| formula | symmetry | system | theory | remark | result | lab value |
|---|---|---|---|---|---|---|
| rhombohedral Ni₃InSn | R3̄m | - | r²SCAN | - | volume 15.3 Å³/atom | - |
| tetragonal RuO₂ (100)/orthorhombic Ru₂Si (010) | - | - | r2SCAN+rVV10 | - | work of separation 2.89 J/m²; shortest distance across 1.69 Å; contact potential 0.951 eV | - |
| Ge/Si on a (001) Si₀.₀₃Ge₀.₉₇ substrate | - | - | HSE06+SOC | - | electron barrier from the first layer into the second -0.765 eV; hole barrier from the first layer into the second 0.536 eV; theoretical first layer's gap 0.715 eV; theoretical second layer's gap 0.486 eV | the interface of Ge with Si: conduction band offset = 0.16 eV (Si's edge is the higher, average over several interfaces, amorphous or crystalline overlayers, photoemission); the interface of Si with Ge: valence band offset = 0.21 eV (in size, capacitance-voltage) |
| cubic TiN (100)/tetragonal Mn₂Au (001) | - | - | r2SCAN+rVV10 | - | work of separation 1.78 J/m²; shortest distance across 1.95 Å; contact potential -1.12 eV | - |
| P3221 SiO2(10-10) on R-3c Al2O3(01-12) | - | - | r2SCAN+rVV10 with HSE06 band edges | - | valence offset (film less substrate) -0.281 eV; conduction offset (film less substrate) -0.613 eV | - |
| cubic Rh (111)/tetragonal MoSi₂ (001) | - | - | r2SCAN+rVV10 | - | work of separation 5.12 J/m²; shortest distance across 2.27 Å; contact potential 0.636 eV | - |
| cubic KF (100)/tetragonal PbTiO₃ (210) | - | - | r2SCAN+rVV10 | - | shortest distance across 1.94 Å; interface dipole -2.36 eV | - |
| Ir (111) deposited on In₂O₃ (0001) (corundum structure) | - | - | r2SCAN+rVV10 | this method failed a lab check: a work of adhesion's change between two substrates | work of separation 1.23 J/m²; work of adhesion (at most twice the metal's surface energy) 1.23 J/m²; contact angle 125 degrees | - |
| monoclinic BiO₂ (111̄)/rhombohedral AgInO₂ (011̄2) | - | - | r2SCAN+rVV10 | - | work of separation 1.02 J/m²; shortest distance across 2.15 Å; interface dipole 0.312 eV | - |
| tetragonal Ag₂ZnSnS₄ (001) with a cubic LiCl (100) overlayer | - | - | r2SCAN+rVV10 with HSE06 band edges | - | valence offset (film less substrate) -2.75 eV; conduction offset (film less substrate) 3.82 eV | - |
| 1L-MoTe₂ supported on ZrSiTe | - | - | r2SCAN+rVV10 with HSE06 band edges | this method failed a lab check: a barrier's change between two contacts, against spectra | electron barrier 1.17 eV; hole barrier 0.207 eV | - |
| Cmcm NiB(010) on P42/mnm ZnSb2O6(100) | - | - | r2SCAN+rVV10 with HSE06 band edges | this method failed a lab check: a barrier's change between two metals on one substrate | electron barrier -0.211 eV; hole barrier 3.02 eV | - |
| cubic TbAs (100)/orthorhombic CuSe₂ (101) | - | - | r2SCAN+rVV10 | - | work of separation 0.740 J/m²; shortest distance across 2.40 Å; contact potential -1.22 eV | - |
| tetragonal SrAu₂O₄ (100) with a trigonal CaO₂H₂ (0001) overlayer | - | - | r2SCAN+rVV10 with HSE06 band edges | - | valence offset (film less substrate) -0.785 eV; conduction offset (film less substrate) 2.23 eV | - |
| rhombohedral CaZrO₃ | R3̄ | start: r²SCAN | G0W0 from r2SCAN | - | least direct gap by G0W0 from r2SCAN 7.36 eV; excess of the least direct gap over the band gap by G0W0 from r2SCAN 0.02 eV | - |
| orthorhombic Gd₃NbO₇ (100) with a cubic HoNiSb (110) overlayer | - | - | r2SCAN+rVV10 with HSE06 band edges | 4f levels left out | valence offset (film less substrate) 3.76 eV; conduction offset (film less substrate) -0.0884 eV | - |
| cubic Ca (100)/cubic CaSe (100) | - | - | r2SCAN+rVV10 | this method failed a lab check: work of separation | work of separation 0.491 J/m² | - |
| PaN | Fm-3m | - | r²SCAN | - | strain at the best match to ZnO(0001) that keeps its symmetry 6.8 %; smallest cell that fits ZnO(0001) within 2% 109 Å²; strain at the best simple match to ZnO(0001) that keeps its symmetry 7.5 %; strain at the best simple match to ZnO(0001) 7.5 % | - |
| trigonal Ba₂LaN₂Br | P3̄m1 | - | r2SCAN+rVV10 | - | magnetic moment 0.00 μB/atom | - |
| B2 YRh | Pm3̄m | - | r²SCAN | - | theoretical band gap 0.00 eV | - |
| orthorhombic PdS₂ (001) with a tetragonal BiOI (001) overlayer | - | - | r2SCAN+rVV10 with HSE06 band edges | - | valence offset (film less substrate) -1.60 eV; conduction offset (film less substrate) -0.494 eV | - |
| GaN/AlₓGa₁₋ₓN (x = 0.5625) on a (101̄0) GaN substrate | - | - | HSE06+SOC | - | electron barrier from the first layer into the second 0.554 eV; theoretical first layer's gap 3.22 eV; theoretical second layer's gap 4.12 eV | - |
| rhombohedral B₆As (0001) with a trigonal MgCl₂ (0001) overlayer | - | - | r2SCAN+rVV10 with HSE06 band edges | - | valence offset (film less substrate) -2.26 eV; conduction offset (film less substrate) 1.35 eV | - |
| monoclinic PbHfO₄ | P2/c | - | HSE | - | theoretical band gap 3.12 eV | - |
| hexagonal AuSn (101̄1)/trigonal MgI₂ (0001) | - | - | r2SCAN+rVV10 | this method failed a lab check: work of separation | work of separation 0.304 J/m² | - |
| F-43m InP(110) on Cmcm Sr2Ta2O7(010) | - | - | r2SCAN+rVV10 | - | work of separation 0.818 J/m²; shortest distance across 2.35 Å; interface dipole 1.26 eV | - |
| Fm-3m K2SiF6(111) on P-3m1 Ba5Ta4O15(0001) | - | - | r2SCAN+rVV10 | - | work of separation 0.830 J/m²; shortest distance across 2.78 Å; interface dipole 0.954 eV | - |
| cubic TiN (100)/cubic BaO (100) | - | - | r2SCAN+rVV10 | this method failed a lab check: work of separation | work of separation 0.733 J/m² | - |
| olivine-type Cd₂GeO₄ | Pnma | - | r²SCAN | - | shear modulus 38 GPa; Young's modulus 104 GPa | - |
| P-6m2 NbN(10-10) on Fm-3m AgBr(100) | - | - | r2SCAN+rVV10 with HSE06 band edges | this method failed a lab check: a barrier's change between two metals on one substrate | electron barrier 1.36 eV; hole barrier 0.584 eV | - |
| InAs (100)/Tb interface | - | - | r²SCAN | - | interface energy -2.96 J/m² | - |
| tetragonal Cd₉O₂S₇ | P4̄m2 | - | r2SCAN+rVV10 | - | magnetic moment 0.00 μB/atom | - |